DFT (PBEsol) run on TaTlO4 in P2/c finished: isotropic shear modulus μ (Hill approximation) = 51.36 GPa, Young's modulus E in the Hill approximation = 138.1 GPa, ν (Hill average) = 0.344, longitudinal wave velocity of the polycrystalline aggregate = 4.729 km s⁻¹, aggregate shear-wave velocity V_S = 2.303 km s⁻¹
GAM run on In4B2P3As3 in P3m1 finished: isotropic shear modulus μ (Hill approximation) = 17.87 GPa, Young's modulus E in the Hill approximation = 48.72 GPa, elastic stiffness constant C11 = 72.07 GPa, elastic stiffness constant C12 = 61.50 GPa, elastic stiffness constant C13 = 30.54 GPa, elastic stiffness constant C33 = 154.6 GPa
MACE-MPA-0 (machine-learned potential) run on CdGa7 in Fm-3m finished: isotropic shear modulus μ (Hill approximation) = 2.09 GPa, Young's modulus E in the Hill approximation = 6.17 GPa, elastic stiffness constant C11 = 46.55 GPa, elastic stiffness constant C12 = 44.78 GPa, elastic stiffness constant C44 = 3.66 GPa, ν (Hill average) = 0.477
MACE-MPA-0 (machine-learned potential) run on rhombohedral perovskite AlBiO3 finished: isotropic shear modulus μ (Hill approximation) = 57.32 GPa, Young's modulus E in the Hill approximation = 148.1 GPa, elastic stiffness constant C11 = 271.3 GPa, elastic stiffness constant C12 = 107.7 GPa, elastic stiffness constant C13 = 33.62 GPa, elastic stiffness constant C33 = 203.8 GPa
PET-OMat-S (machine-learned potential) run on Ru2MoNiAl4 in P4mm finished: isotropic shear modulus μ (Hill approximation) = 80.60 GPa, Young's modulus E in the Hill approximation = 209.7 GPa, elastic stiffness constant C11 = 242.1 GPa, elastic stiffness constant C12 = 153.4 GPa, elastic stiffness constant C13 = 133.3 GPa, elastic stiffness constant C33 = 256.8 GPa
PET-OMat-S+D3(BJ) (machine-learned potential) run on AuS2Br in C2221 finished: isotropic shear modulus μ (Hill approximation) = 8.22 GPa, Young's modulus E in the Hill approximation = 21.41 GPa, ν (Hill average) = 0.302
SevenNet-0 (machine-learned potential) run on Fe3Mn in Pmmn finished: isotropic shear modulus μ (Hill approximation) = 76.72 GPa, Young's modulus E in the Hill approximation = 192.6 GPa, ν (Hill average) = 0.255, longitudinal wave velocity of the polycrystalline aggregate = 5.210 km s⁻¹, aggregate shear-wave velocity V_S = 2.989 km s⁻¹, elastic Debye temperature θ_D = 447.8 K
MACE-MPA-0 (machine-learned potential) run on In3SiN in Cmcm finished: isotropic shear modulus μ (Hill approximation) = 11.45 GPa, Young's modulus E in the Hill approximation = 32.22 GPa, ν (Hill average) = 0.407, longitudinal wave velocity of the polycrystalline aggregate = 3.312 km s⁻¹, aggregate shear-wave velocity V_S = 1.308 km s⁻¹, elastic Debye temperature θ_D = 164.9 K
DFT-LDA run on CdPb2S3 in I4/mmm finished: isotropic shear modulus μ (Hill approximation) = 30.18 GPa, Young's modulus E in the Hill approximation = 78.21 GPa, elastic stiffness constant C11 = 101.9 GPa, elastic stiffness constant C12 = 58.17 GPa, elastic stiffness constant C13 = 26.85 GPa, elastic stiffness constant C33 = 148.2 GPa
MACE-MPA-0 (machine-learned potential) run on Mn4MgS3Se2 in R3m, on the lattice of MgCd4S3Se2 finished: isotropic shear modulus μ (Hill approximation) = 17.46 GPa, Young's modulus E in the Hill approximation = 45.00 GPa, elastic stiffness constant C11 = 61.87 GPa, elastic stiffness constant C12 = 23.92 GPa, elastic stiffness constant C13 = 20.00 GPa, elastic stiffness constant C33 = 67.84 GPa
r2SCAN meta-GGA run on SrMg2As2O8 in P-3 finished: isotropic shear modulus μ (Hill approximation) = 24.97 GPa, Young's modulus E in the Hill approximation = 67.62 GPa, elastic stiffness constant C11 = 121.2 GPa, elastic stiffness constant C12 = 64.30 GPa, elastic stiffness constant C13 = 53.70 GPa
SevenNet-l3i5 (machine-learned potential) run on RhLiCs2F6 in P-3m1 finished: isotropic shear modulus μ (Hill approximation) = 5.13 GPa, Young's modulus E in the Hill approximation = 14.20 GPa, elastic stiffness constant C11 = 35.36 GPa, elastic stiffness constant C12 = 15.23 GPa, elastic stiffness constant C13 = 6.42 GPa, elastic stiffness constant C33 = 56.88 GPa